According to HISS, F on O's site in amorphous InGaZnO4 (cooled at 3 K/ps) (at an O site originally bonded to Ga at 1.87 Å, Zn at 2.06 Å, In at 2.12 Å) (remark: a learned potential made the glass; not checked against measurements; one site in one model; includes a lasting rearrangement of the glass) has a reaction energy for filling the oxygen vacancy with ½F2 (charge state 0 → +1, Fermi level at the CBM, negative if favorable) of -4.63 eV and a reaction energy for filling the oxygen vacancy with ½F2 (charge state +2 → +1, Fermi level at the CBM, negative if favorable) of -5.46 eV.